Calculated properties

| Crystal | System | Method | Remark | Core-level Hf 4f7/2 binding energy (from the Fermi level, calibrated to one measured line) [eV] |
|---|---|---|---|---|
| adsorbate-free Mo(110) | Hf atom (bonded to 4 O, and to Mo of the surface) of intact adsorbed Hf(OtBu)4, adsorbed at a surface density of 0.65 × 10¹⁴ per cm² | PBEsol ΔSCF on r²SCAN+rVV10 geometries | its lab check passed, but had no case like this; its calibration, in a metal, may not carry over; less sure for a transition metal in a compound | 14.97 |